At the PBE+D3(BJ) level, an atomically thin sheet of ordered W0.5Mo0.5S1.25Te0.75 [Cm, monoclinic] (thickness of 2 layers) (remark: doubtful) shows an E_vac − E_CBM of 3.47 eV. According to PET-OMat-S (machine-learned potential), the (100) facet of bronze-phase TiO2 (t_film = 5.8 Å) has a surface energy per unit area of 0.38 J m⁻². Measurements on TiO2 (rutile, P42/mnm) find a mean surface energy of 2.2 J/m² (calorimetry).